m-hafnia, Sn–Zr complex (SnHf–ZrHf), charge -2, atom: Sn with 7 O at 2.14 to 2.60 Å, part of the defect / HSE06 ΔSCF on r2SCAN geometries (remark: such values missed their lab check, which had only other elements) / Sn 3d core-level binding energy shift relative to substitutional Sn on the Hf site in charge state 0 -2.46 eV
zinc-blende ZnS (F-43m, no. 216), Sn dopant on a Zn site (SnZn), charge +2, atom: Sn with 4 S at 2.42 Å, part of the defect / HSE06 ΔSCF on r2SCAN geometries (remark: such values missed their lab check, which had only other elements) / Sn 3d core-level binding energy shift relative to substitutional Sn on the Zn site in charge state 0 2.40 eV
C (Fd-3m), B on C's site next to Sn on C's site, charge +1, atom: Sn with 6 C at 1.90 to 2.48 Å and 1 B at 2.01 Å, part of the defect / HSE06 ΔSCF on r2SCAN geometries (remark: such values missed their lab check, which had only other elements; one k-point can split like atoms by about 0.3 eV) / Sn 3d core-level binding energy shift relative to substitutional Sn on the C site in charge state 0 1.96 eV